Ti2Pt2S3Se5 (Pm), P(S) (site 3 of 3), 1 in every 6 substituted by r2SCAN+D3(BJ) => a-axis lattice constant 6.204 Å, b-axis length 3.582 Å, c-axis length 11.02 Å, mean dopant-site bond length (CN = 3) 2.363 Å, relative variation of the volume per atom -2.083 %
VMo3 (Immm), (010) face, thickness t = 4.4 Å by HSE12s => calculated VBM–CBM gap 0.00 eV
thallous fluoride (Pbcm), ultrathin sheet, 2 monolayers by DFT (LDA) (remark: doubtful) => cleavage energy E_cl 0.29 J/m²
K3ZrTa2O9 (P-3m1) by optB88-vdW => density of states within about 0.4 eV of the Fermi energy 0.407 states/eV per atom